Calculated properties

## GaHg₂CuTeS₃ (P1, No. 1)
DFT (PBEsol) results
formation energy: -0.3 eV per atom